Simulation summary

Al3Sc with 4% Nb substituted for Sc
functional: VASP (PBEsol), unrelaxed
antiphase boundary energy on the cross-slip plane: 475 mJ/m²
change of the lattice constant by the solute: -0.574 %

Al3Sc with 1.5% Ta substituted for Sc
functional: GGA-PBE
antiphase boundary energy on the cross-slip plane: 314 mJ/m²
change of the lattice constant by the solute: -0.210 %
site-exchange energy: 2.62 eV